We ran PBEsol on rescaled r²SCAN geometries on Br trapped at a vacancy of V in VSi2 [P6222] (Br next to 4 V and 8 Si, one Si atom moved from its own site to a site of V) (remark: not checked against measurements; the lowest interstitial has a host atom off its site, which may take a high barrier to reach; in the undisturbed crystal it would dissolve less, bind to vacancies much more strongly and perhaps move faster) and found that its binding energy of interstitial Br to the vacancy (positive if they attract, without zero-point energy) is 4.22 eV and its binding energy of interstitial Br to the vacancy (positive if they attract, with zero-point energy from r2SCAN) is 4.22 eV.